{"formula": "TaWV2S8", "sg": "P3m1", "xc": "PBEsol", "net magnetic moment [μB per atom]": 0.12}
{"formula": "Fe6PtPd", "sg": "Fm-3m", "case": "+0.5% uniaxial strain along [001]", "xc": "MS2", "net magnetic moment [μB per atom]": 2.22}
{"formula": "Pr5P4S", "sg": "Immm", "xc": "PBEsol+U+SOC", "net magnetic moment [μB per atom]": 1.00}
{"formula": "monoclinic Cr₂NiS₄", "sg": "C2/m, monoclinic", "xc": "TASK", "net magnetic moment [μB per atom]": 0.90}
{"formula": "tetragonal Ag₄Ni₅", "sg": "I4/mmm, tetragonal", "case": "lattice parameters set to Pd₅Ag₄ values", "xc": "WC", "net magnetic moment [μB per atom]": 0.32}
{"formula": "TbCuAs2", "sg": "P4/nmm", "xc": "r2SCAN", "net magnetic moment [μB per atom]": 1.52}
{"formula": "rhombohedral TiMnCl₆", "sg": "R-3, rhombohedral", "case": "+1.12% [11-20]/[0001] shear strain", "xc": "DD-RSH-CAM", "net magnetic moment [μB per atom]": 0.62}
{"formula": "orthorhombic CuCoAgTi", "sg": "Pmmm, orthorhombic", "case": "lattice parameters set to TiRhCoCu values", "xc": "MS2", "net magnetic moment [μB per atom]": 0.07}
{"formula": "rhombohedral PuB₂C", "sg": "R-3m, rhombohedral", "xc": "r2SCAN", "net magnetic moment [μB per atom]": 1.17}
{"formula": "rhombohedral Ni₃Mo", "sg": "R-3m, rhombohedral", "xc": "HSEsol", "net magnetic moment [μB per atom]": 0.46}
{"formula": "tetragonal CuPtCo₅", "sg": "I4mm, tetragonal", "xc": "r2SCAN", "net magnetic moment [μB per atom]": 1.39}
{"formula": "defect chalcopyrite Ga₂MnSe₄", "case": "+1% [001] uniaxial strain, lateral dimensions fixed", "xc": "HSE06", "net magnetic moment [μB per atom]": 0.71}
{"formula": "tetragonal PdCoFeMn", "sg": "I-4m2, tetragonal", "xc": "LDA", "remark": "not the ground state", "net magnetic moment [μB per atom]": 1.11}
{"formula": "Co3CuPtNi3", "sg": "Fmmm", "xc": "PBEsol", "net magnetic moment [μB per atom]": 0.92}
{"formula": "tetragonal Co₅NbTi₄", "sg": "P4/mmm, tetragonal", "xc": "rMS-RPBEl", "remark": "doubtful", "net magnetic moment [μB per atom]": 0.39}
{"formula": "orthorhombic Pt₃Pd₃V₂", "sg": "Pmmm, orthorhombic", "xc": "HSE06", "net magnetic moment [μB per atom]": 0.28}